{"compound": "h-BN", "space_group": "P63/mmc", "system": "Mg incorporated on the B sublattice adjacent to a N antisite on the B site, at the measured lattice, charge +2, spin 1/2, about C1 symmetry, nucleus: N with 2 B at 1.39 to 1.42 Å and 1 Mg at 1.94 Å, 2.66 Å from the atom with the most spin", "method": "PBEsol on HSE06 geometries", "isotropic part of the nitrogen-14 hyperfine tensor [MHz]": 32.3, "dipolar hyperfine coupling T of ¹⁴N (A∥ = A_iso + 2T) [MHz]": 10.8, "¹⁴N nuclear quadrupole coupling constant [MHz]": -1.44, "site spin magnetisation (Voronoi-cell integration) [electrons]": 0.215}
{"compound": "wurtzite AlN", "space_group": "P63mc", "system": "Y on Al's site next to a vacancy of N, charge -2, spin 1/2, about Cs symmetry, nucleus: N with 4 Al at 1.86 to 1.94 Å, 4.19 Å from the atom with the most spin, mean of 2 alike", "method": "HSE06", "isotropic part of the nitrogen-14 hyperfine tensor [MHz]": 4.92, "dipolar hyperfine coupling T of ¹⁴N (A∥ = A_iso + 2T) [MHz]": 0.69, "¹⁴N nuclear quadrupole coupling constant [MHz]": -0.30, "nuclear quadrupole coupling asymmetry η": 0.25, "site spin magnetisation (Voronoi-cell integration) [electrons]": 0.013, "s contribution to the site's PAW-sphere spin magnetisation [electrons]": 0.002}